Calculated properties

hexagonal C2GaGeHf4 (P-6m2) | GGA-PBEsol (remark: without LO-TO splitting) | highest phonon wavenumber at q = 0 (without LO–TO splitting) 607 1/cm
SnGe (P3m1) | GFN1-xTB (tight binding) (remark: without LO-TO splitting) | highest phonon wavenumber at q = 0 (without LO–TO splitting) 240 1/cm
tetragonal ClF4NO (I4cm) | HSE06+D3 (remark: without LO-TO splitting) | highest phonon wavenumber at q = 0 (without LO–TO splitting) 2437 1/cm
rhombohedral AgCuF6 (R-3), (11-20) biaxial strain, ε∥ = +2.4%, ε⊥ = 0 | GGA-PBEsol (remark: without LO-TO splitting) | highest phonon wavenumber at q = 0 (without LO–TO splitting) 528 1/cm